Computed values

HSE06 hybrid DFT gives LiIn₂AsTeSe (space group #115) a calculated min. direct gap of 1.09 eV and a calculated band gap in the presence of spin-orbit coupling of 0.83 eV. r2SCAN+rVV10 predicts that RaAg₂GeS₄ (space group #23) has a calculated min. direct gap of 1.23 eV. HSE06 hybrid DFT gives LaOSe (space group #139) a calculated min. direct gap of 2.12 eV, a calculated band gap in the presence of spin-orbit coupling of 1.95 eV, a crystal density of 5.82 g cm⁻³ and an energy above the convex hull of competing phases of 39 meV per atom. HSE06 hybrid DFT gives CaRe₂O₈ (space group #164) a calculated min. direct gap of 5.53 eV.